DFT results

cubic La3Cu3Sb4 (#220) by DFT (PBE) => net moment 0.00 μB/atom